First-principles data

- monoclinic hafnium oxide, N(O)-Mg(Hf) complex, charge 0, spin 1/2, on the O site with 3 Hf at a mean 2.08 Å, about C1 symmetry, nucleus: O with 1 N at 1.37 Å, 1 Mg at 2.16 Å and 1 Hf at 2.19 Å, 1.37 Å from the atom with the most spin: HSE isotropic hyperfine parameter a for ¹⁷O -18.9 MHz, ¹⁷O dipolar hyperfine coupling T (A∥ = a_iso + 2T) -32.8 MHz, e²qQ/h for ¹⁷O -12.4 MHz, EFG asymmetry (Vxx − Vyy)/Vzz 0.77, site spin magnetisation (Voronoi-cell integration) 0.178 electrons, local s-channel spin population (PAW-sphere projection) 0.003 electrons
- theta-alumina, V(O)-Ga(Al) complex, charge -1, spin 1/2, on the Al site with 4 O at a mean 1.77 Å and the O site with 3 Al at a mean 1.79 Å, about C1 symmetry, nucleus: O with 2 Al at 1.80 to 1.84 Å and 1 Ga at 1.91 Å, 4.36 Å from the atom with the most spin: HSE isotropic hyperfine parameter a for ¹⁷O -62.9 MHz, ¹⁷O dipolar hyperfine coupling T (A∥ = a_iso + 2T) -6.24 MHz, e²qQ/h for ¹⁷O 2.64 MHz, EFG asymmetry (Vxx − Vyy)/Vzz 0.36, site spin magnetisation (Voronoi-cell integration) 0.042 electrons, local s-channel spin population (PAW-sphere projection) 0.007 electrons
- monoclinic ZrO2 (P21/c), La on Zr's site next to interstitial H, charge +1, spin 1/2, about C1 symmetry, nucleus: O with 2 Zr at 2.06 to 2.13 Å, 1 O at 2.10 Å and 1 La at 2.35 Å, with the most spin: HSE (remark: a lower, rearranged state exists) isotropic hyperfine parameter a for ¹⁷O -58.8 MHz, ¹⁷O dipolar hyperfine coupling T (A∥ = a_iso + 2T) -80.9 MHz, e²qQ/h for ¹⁷O -8.19 MHz, EFG asymmetry (Vxx − Vyy)/Vzz 0.28, site spin magnetisation (Voronoi-cell integration) 0.491 electrons, local s-channel spin population (PAW-sphere projection) 0.010 electrons